formula & space group & case & method & remark & specific surface energy [J m-2] \\
\hline
AuO$_{2}$Sc(10$\bar{1}$0) surface & P6$_{3}$/mmc, #194 & - & r²SCAN+U+rVV10 & - & 1.07 \\
AsHgP(11$\bar{2}$0) surface & R3m, #160 & - & r²SCAN+rVV10 & perhaps lowered by a distortion & 0.67 \\
In$_{5}$Se$_{8}$(311) surface & F$\bar{4}$3m, #216 & - & r²SCAN+rVV10 & - & 0.30 \\
Ag$_{2}$HgS$_{2}$SiTe$_{2}$(001) surface & C2, #5 & - & r²SCAN+rVV10 & - & 0.41 \\
manganosite (MnO) & - & (110)-oriented surface & r²SCAN+U+rVV10 & - & 1.01 \\
CdInSbTe & R3m & (11-20) surface & DFT-r2SCAN & - & 0.35 \\
LuO$_{3}$Y(10$\bar{1}$1) surface & P6$_{3}$/mmc, #194 & - & DFT-r2SCAN & - & 1.42 \\
ZrNbC2 & R-3m & (10-14) surface & DFT-r2SCAN & - & 1.58 \\